Calculated properties

| compound | symmetry | theory | result |
|---|---|---|---|
| CuAuSe | Pbcm | r2SCAN+rVV10 | cell volume per atom 19.8 Å³/atom |
| Na2Ru2Ge2B | I4/mmm | DFT-r2SCAN | ρ 5.39 g/cm3; energy relative to competing phases 47 meV/atom; atomization energy per atom 4.29 eV per atom; N(EF) 0.32 per eV per atom |